CaLa3Ni2Si2 (P1) / r2SCAN / volume: 23.8 A^3/atom